Simulation summary

Ho2Te5 in Cmcm by r2SCAN+D4 (remark: 4f levels left out) => calculated band-gap energy 0.0 eV
AgZn2AlTe4 in I-42m by DD-RSH-CAM with spin-orbit coupling => calculated band-gap energy 2.2 eV